## TlScS2 [P63/mmc], +2% biaxial strain in the (0001) plane, other dimensions held
PBEsol results
theoretical smallest direct gap: 1.484 eV